Computed values

(101) surface of α-cristobalite SiO₂ with Si-CH₃ groups at a coverage of 4.9 nm⁻², C atom (bonded to 3 H and Al; one of 2 alike) of intact adsorbed AlMe2Cl, coverage = 0.61/nm2; r2SCAN ΔSCF on r2SCAN+rVV10 geometries (remark: not checked against measurements); C 1s binding energy shift relative to C bonded to 3 H and Al in gas-phase AlMe2Cl -1.90 eV; initial-state part of the C 1s shift (relative to C bonded to 3 H and Al in gaseous AlMe2Cl) -1.05 eV; final-state (screening) part of the C 1s shift (relative to C bonded to 3 H and Al in gaseous AlMe2Cl) -0.85 eV
InGaZnO₄ with an amorphous structure, Zn atom (bonded to 4 O; 3.84 Å from the defect) at an O vacancy holding one H (charge -1; as H on metal; the missing O was bonded to 1 Ga and 3 Zn; nearest metals Zn at 1.8 Å, Zn at 1.9 Å, Zn at 2.0 Å, Ga at 3.0 Å and In at 3.3 Å); r2SCAN (remark: such values missed their lab check; a learned potential made the glass; it may ionize in a larger cell; metals trap two of the electrons, and in HSE06 such forms are almost never as stable as charge +1); C_Q(⁶⁷Zn) -16.5 MHz; asymmetry parameter of the nuclear quadrupole interaction 0.48